Computed values

Task: estimate the PET-OMat-S (machine-learned potential) result for RbAlSe2 in R-3m.
Answer: ΔE$_{f}$ -0.96 eV per atom

Task: estimate the HSE06 hybrid DFT result for B$_{7}$P$_{2}$Bi$_{3}$Sb$_{2}$ in R3m, #160 (at 2.5 GPa).
Answer: computed E$_{gap}$ 0.70 eV

Task: estimate the DFT (PBEsol) result for intermetallic NbNi$_{2}$Ag in P4/mmm, #123.
Answer: bulk modulus B$_{0}$ 177 GPa

Task: estimate the CHGNet 0.3.0 (machine-learned potential) result for CrB-type tantalum monoboride (+1.5% uniaxial strain along [001], other dimensions held) (remark: without LO-TO splitting).
Answer: highest optical phonon frequency at Γ 394 cm^-1